First-principles data

| compound | symmetry | case | theory | quadrupole coupling eQVzz/h of ¹¹⁵In [MHz] | net spin on the atom (in its Voronoi cell) [electrons] |
|---|---|---|---|---|---|
| bixbyite In2O3 | Ia-3 | Al on In's site next to Ga on In's site, charge +1, spin 1/2, on the In site with 6 O at a mean 2.18 Å and the In site with 6 O at a mean 2.19 Å, about C1 symmetry, nucleus: In with 6 O at 2.12 to 2.35 Å, 2.35 Å from the atom with the most spin | DD-PBE0 on HSE06 geometries | 186 | -0.004 |